Simulation summary

compound  space group  system  method  remark  result
La2ScPd4Si3  P-4m2  neutral Pd vacancy (site 3 of 3), 30-atom cell, from the pure elements  r²SCAN+SOC  doubtful: it includes the strain energy of another functional's geometry  formation energy 2.2 eV
ordered Cs₀.₆₂₅Na₀.₃₇₅Te  Cm  -  GGA-PBEsol  -  density 4.554 g/cm³; mean distance to the nearest neighbour 3.266 Å; lattice constant a 13.17 Å; lattice constant b 9.831 Å; lattice constant c 9.883 Å; β of the conventional cell 90.01 °
AlW₄  I4/m  -  HISS  -  density of states within about 0.4 eV of the Fermi level 0.327 states/eV per atom
CaPb4S5  Immm  -  r²SCAN  -  lattice constant a 4.180 Å; lattice constant b 5.929 Å; lattice constant c 21.02 Å
CaGa₃Al  I4mm  (100) surface plane, 6.5 Å film  LDA+SOC  -  work function 4.2 eV
Ru₃Ir₂NiAl₂  -  thin film exposing the (110) face, about 8 Å thick (on the ordered crystal's own axes), with Ti for the outermost Al  HSE03  -  density of states within about 0.2 eV of the Fermi level 0.626 states/eV per atom
Sc2RuCo  Fm-3m  (110) surface, 6.6 Å film  r²SCAN  -  surface energy 2.2 J/m²
Lu4Hf3O12  P-1  P substituting for O (site 6 of 6), 1 in 24  r²SCAN  -  net spin moment of the cell 1 μB; largest spin moment on one atom 0.471 μB